r2SCAN meta-GGA gives Au4 Ba1 Cs1 [P6/mmm, hexagonal] a net magnetization of 0.00 Bohr magnetons per atom.
r2SCAN meta-GGA gives Cs1 O2 Rb1 [C2/c, monoclinic] a net magnetization of 0.00 Bohr magnetons per atom.
r2SCAN+D4 gives Au1 Sb1 Te1 [Pca21, orthorhombic] a net magnetization of 0.00 Bohr magnetons per atom.
r2SCAN meta-GGA gives Ba1 Mg4 Sr1 [P63mc, hexagonal] a net magnetization of 0.00 Bohr magnetons per atom.